First-principles data

Compound & Space group & Case & Method & Remark & Result \\
\hline
CrCsF$_{4}$ & P-62m, hexagonal & - & r2SCAN+U & - & closest Cr–F contact distance 1.86 Å; closest Cs–F contact distance 3.13 Å \\
Al$_{6}$Fe & Cmcm, orthorhombic & - & DFT (r2SCAN) & - & maximum phonon frequency 466 cm-1; phonon band center 258 cm-1; Debye temperature from the mean lattice vibrational frequency 494 K; largest phonon band gap 0 cm-1; zero-point energy (ZPE) 47.9 meV per atom; isochoric specific heat capacity (298 K) 0.698 kJ/(kg K) \\
CmHBr$_{2}$ & P6$_{3}$/mmc, hexagonal & at 300 kelvin & r2SCAN+rVV10 & - & median speed of heat-carrying phonons along the lowest-κ direction 1.0 km s⁻¹; median relaxation time of heat-carrying phonons along the lowest-κ direction 57 ps \\
As$_{2}$O$_{6}$TiZn & Cm, monoclinic & - & DFT (r2SCAN) & signs depend on the cell's orientation & linear electrooptic coefficient r33 (electronic only) -2.68 pm/V; linear electrooptic coefficient r11 (electronic only) 1.00 pm/V; linear electrooptic coefficient r62 (electronic only) -1.16 pm/V; linear electrooptic coefficient r21 (electronic only) -1.09 pm/V; linear electrooptic coefficient r51 (electronic only) -0.38 pm/V; linear electrooptic coefficient r13 (electronic only) -0.30 pm/V \\
M'-O$_{4}$TaY & - & at 600 kelvin & DFT (r2SCAN) & - & cubic-to-harmonic force ratio in percent at classical thermal displacements 20; percentage contribution of four-phonon processes to the scattering of heat-carrying phonons 9; percentage contribution of tunneling to thermal conductivity 15 \\
GeN$_{4}$SnZn$_{2}$ & I-4, tetragonal & mobile holes (h⁺) & HSE06 + SOC & - & S at carrier concentration 1e+18 cm⁻³ and T = 900 K 788 μV/K; S at carrier concentration 1e+19 cm⁻³ and T = 900 K 590 μV/K; S at carrier concentration 1e+20 cm⁻³ and T = 900 K 392 μV/K; S at carrier concentration 1e+21 cm⁻³ and T = 900 K 202 μV/K \\
antiperovskite CInSc$_{3}$ & - & mobile holes (h⁺) & HSE06 + SOC & - & S at carrier concentration 1e+18 cm⁻³ and T = 300 K -32 μV/K; S at carrier concentration 1e+19 cm⁻³ and T = 300 K -31 μV/K; S at carrier concentration 1e+20 cm⁻³ and T = 300 K -6 μV/K; S at carrier concentration 1e+21 cm⁻³ and T = 300 K 38 μV/K \\
Ba$_{2}$InS$_{5}$Y & Cmc2$_{1}$, orthorhombic & n-type carriers & r2SCAN + SOC & - & maximum S²σ/τ at 300 K for abs(S) ≥ 100 μV/K 2.7 ×10¹⁰ W/(m K² s); maximum S²σ/τ at 600 K for abs(S) ≥ 100 μV/K 10 ×10¹⁰ W/(m K² s) \\